Calculated properties

Formula & Space group & Case & Functional & Remark & Carbon-13 contact hyperfine coupling [MHz] & Anisotropic ¹³C HFC A_aniso (A∥ = A_iso + 2A_aniso) [MHz] \\
\hline
4H-CSi & P63mc & yttrium atom occupying a silicon lattice site, 4H polytype, charge 0, spin 1/2, on the quasi-cubic site of Si, about Cs symmetry, nucleus: C with 4 Si at 1.86 to 1.89 Å, 2.91 Å from the atom with the most spin, mean of 2 alike & r2SCAN on HSE06 geometries & in a test radical the isotropic part was over 25% off the all-electron value & 4.18 & 1.94 \\